| Compound | Space group | Theory | Result |
|---|---|---|---|
| Ba3P14 | P-1 | r2SCAN+rVV10 | ρ_calc 3.19 g cm⁻³; cohesive energy of the solid 3.87 eV per atom |
| MnNi2O4 | C2/c | r2SCAN+U | V/N 10.2 Å³/atom |
| LiO6Si2V pyroxene | - | r2SCAN+U | highest magnetic moment on any atom 1.50 μ_B; μ_0M 0.00 T; energy gain of the FM state over the most stable alternative spin configuration -16 meV per magnetic atom |
| Ba2BiGdO6 | P21/c | PBE | calculated electronic band gap 1.67 eV |
| K3Mn5Na2O10 | C2/m | r2SCAN+U+rVV10 | V/N 11.9 Å³/atom |
| Cl2Mg5N2Te | I4/mmm | r2SCAN+rVV10 | energy relative to competing phases 92 meV/atom |
| Cu9Li5S9 | R3m | PBEsol | net spin moment 0.00 μ_B/atom |
| Be3Nb2Ni | P63/mmc | r²SCAN | net spin moment 0.22 μ_B/atom |
| As2Be2LiNa | P63/mmc | r²SCAN | B_0 49 GPa |
| FMnO | P21/c | r2SCAN+U | net spin moment 0.00 μ_B/atom |
| EuRu2 | Fd-3m | r²SCAN | G 35 GPa; Young's modulus E 96 GPa |
| Ba2O9Ru2Sr2 | P321 | r²SCAN | V/N 14.5 Å³/atom |